Within MACE-MPA-0 (machine-learned potential), TiWSi4 [#38] (remark: doubtful: it relaxed to a cell whose proportions differ from the given one's by over 8%) is found to have a volume of 13.8 Å³ per atom.